[DFT (PBEsol)] Zr2TiCu (P4/mmm, No. 123): density of states within about 0.2 eV of the Fermi energy = 0.784 states/eV per atom, avg. Fermi velocity vF = 3.046 10⁵ m/s
[SCAN] TiIrAl5 (P4/mmm, No. 123): density of states within about 0.2 eV of the Fermi energy = 0.416 states/eV per atom
[HSE06 hybrid DFT] KSrHf2O6 (P4/mmm): density of states within about 0.2 eV of the Fermi energy = 0.451 states/eV per atom
[WC] Ir4Ni (R-3m, No. 166), biaxially strained by -3% in the (0001) plane: density of states within about 0.2 eV of the Fermi energy = 1.145 states/eV per atom
[DFT (PBEsol)] IrCu2 (Immm, No. 71): density of states within about 0.2 eV of the Fermi energy = 0.688 states/eV per atom, avg. Fermi velocity vF = 4.640 10⁵ m/s, Hill shear modulus = 67.90 GPa, Young's modulus E in the Hill approximation = 185.2 GPa, orientationally averaged unscreened plasma frequency = 6.161 eV, mean ρ0 × λ over crystal directions = 7.538 10⁻¹⁶ Ω m²
[DFT-LDA] Hf4CN3 (Pm-3m, No. 221): density of states within about 0.2 eV of the Fermi energy = 0.262 states/eV per atom
[r2SCAN meta-GGA] Ga3NAs2 (P3m1, No. 156), at 6 GPa: density of states within about 0.2 eV of the Fermi energy = 0.075 states/eV per atom
[r2SCAN-L] GaSb2BAs4 (P3m1, No. 156): density of states within about 0.2 eV of the Fermi energy = 0.409 states/eV per atom